{"compound": "hydroxylated α-Al2O3(1-102), with 4.1 terminal OH and 4.1 bridging OH per nm²", "system": "recoil ejection of Al(OH) from the surface, kick along the outward normal to the group Al(OH) as a whole, which has 5 Al-O bonds to the surface and whose Al lies 2.26 Å below the highest atom, 1.22 nm² cell at 0 K, one trajectory after a recoil of 20.88 eV", "method": "r2SCAN molecular dynamics", "largest displacement in the slab (as the Al(OH) comes clear) [Å]": 2.20}
{"compound": "initially clean Al(110) with 1.1 Cl atoms added per nm²", "system": "recoil ejection of AlCl from the surface, kick along the outward normal to the group fragment of 1 Al and 1 Cl as a whole, which has 7 Al-Al bonds to the surface and whose Al lies 2.15 Å below the highest atom, 0.90 nm² cell at 0 K, one trajectory after a recoil of 2.704 eV", "method": "r2SCAN molecular dynamics", "largest displacement in the slab (as the fragment of 1 Al and 1 Cl comes clear) [Å]": 0.15}
{"compound": "GaN(0001), with H on three in four of the top Ga atoms", "system": "recoil ejection of GaH from the surface, kick along the outward normal to the group GaH as a whole, which has 3 Ga-N bonds to the surface and whose Ga lies 1.55 Å below the highest atom, 1.05 nm² cell at 0 K, one trajectory after a recoil of 9.915 eV", "method": "r2SCAN molecular dynamics", "largest displacement in the slab (as the GaH comes clear) [Å]": 0.53}
{"compound": "amorphous HfO2 with 6.7 OH per nm², then modified (added HF: 6.7 per nm²)", "system": "recoil ejection of H2O from the surface, kick along the outward normal to the group H2O as a whole, which has no covalent bonds to the surface and whose H is outermost, 1.19 nm² cell at 0 K, one trajectory after a recoil of 1.017 eV", "method": "r2SCAN molecular dynamics", "remark": "may be off, as the trajectory didn't conserve energy well; a learned potential made the glass", "largest displacement in the slab (as the H2O comes clear) [Å]": 0.62}
{"compound": "α-cristobalite SiO2(101) with 4.9 OCH3 per nm²", "system": "recoil ejection of SiO(CH3) from the surface, kick along the outward normal to the group SiO(CH3) as a whole, which has 3 Si-O bonds to the surface and whose Si lies 3.33 Å below the highest atom, 1.63 nm² cell at 0 K, one trajectory after a recoil of 31.68 eV", "method": "r2SCAN molecular dynamics", "largest displacement in the slab (as the SiO(CH3) comes clear) [Å]": 0.89}